Calculated properties

formula & system & theory & remark & per-cell infrared absorption intensity for light polarized normal to the surface [km/mol] \\
\hline
bare silicon (001) surface with a 2×1 reconstruction & band of the bend of GeH bonded to three Si (2 modes per cell) at the reacting site after the step AsH3(g) → AsH2* + H* (at neighbouring atoms of two dimers in one row (bare Si and bare Ge)), simulation cell of 2.4 nm² & rev-vdW-DF2 & not checked against measurements; the product may have lower forms & 0.0 \\
alpha-cristobalite SiO₂ (101) surface carrying 4.9 × 10¹⁴ single silanols/cm² & band of the symmetric C-H stretch of CH3 bonded to C (3 modes per cell) at the reacting site after the step O-H* + Hf(NEtMe)4 → O-Hf(NEtMe)3* + HNEtMe, simulation cell of 1.6 nm² & rev-vdW-DF2 & not checked against measurements; the product may have lower forms & 3.2 \\